Simulation summary

DFT-HSE06 predicts that FePS (P2/m, #10) has a highest Fe on-site moment magnitude within atom-centered spheres of 0.94 μ_B.